r2SCAN predicts that Mg6AuIn2 in P-62m has a mean Bader charge (Mg) of 1.45 e, a mean Bader charge (Au) of -3.62 e and a mean Bader charge (In) of -2.53 e.